{"compound": "MgZn2Te3", "space_group": "Cc", "method": "r2SCAN", "energy of the cheapest swap of two unlike atoms [eV]": 0.00}
{"compound": "Co4GeB", "space_group": "Pnma", "method": "r2SCAN", "volume [Å³/atom]": 10}
{"compound": "pyrochlore lanthanum hafnate", "space_group": "Fd-3m", "method": "r2SCAN", "elongation of the equilibrium shape": 1, "flatness of the equilibrium shape": 1, "share of the equilibrium shape on its main form of face [%]": 100, "mean surface energy of the equilibrium shape [J/m²]": 1.332, "formation energy of a 5 nm particle [eV per atom]": -3.695, "sphericity of the equilibrium shape": 0.93}
{"compound": "YHf4N6", "space_group": "C2/m", "method": "r2SCAN", "net magnetic moment [μB/atom]": 0.0}
{"compound": "Sc3TiN4", "space_group": "Cmmm", "method": "r²SCAN+rVV10", "net magnetic moment [μB/atom]": 0.0}
{"compound": "Ta7Nb", "space_group": "I4/mmm", "method": "r2SCAN", "volume [Å³/atom]": 18}
{"compound": "Zn16O15N", "space_group": "Cm", "method": "B3LYP", "remark": "the magnetic order is undecided", "largest atomic moment [μB]": 0.53, "magnetisation [T]": 0.00, "lead of parallel spins over the best other order [meV per magnetic atom]": -1}
{"compound": "ZnAlAsSe", "space_group": "R3m", "method": "r2SCAN", "volume [Å³/atom]": 23}
{"compound": "MgZr2Ag", "space_group": "P4mm", "method": "r2SCAN", "formation energy [eV/atom]": -0.1}
{"compound": "SmIr3B2", "space_group": "P6/mmm", "method": "r2SCAN", "shear modulus [GPa]": 125, "Young's modulus [GPa]": 323}
{"compound": "Cu16Hg7OsSi8Te24S8(11-1) surface", "space_group": "Cm", "method": "r²SCAN+rVV10", "surface energy [J/m2]": 0.5}
{"compound": "Sc4HfN4", "space_group": "C2/m", "method": "r2SCAN", "bulk modulus [GPa]": 180}
{"compound": "LuZnGe2", "space_group": "P4/mmm", "method": "r2SCAN", "mean energy of a set of vacancies [eV]": 0.46}
{"compound": "normal spinel magnesium indium oxide", "system": "neutral O vacancy (V_{O})", "method": "r2SCAN", "change of the net moment by a vacancy [μB]": 0.00}
{"compound": "Ca2CuGe2", "space_group": "C2/m", "method": "r2SCAN", "energy of the cheapest swap of two unlike atoms [eV]": 0.74}
{"compound": "LiCu47Sn16", "space_group": "Cm", "method": "r2SCAN", "volume [Å³/atom]": 14}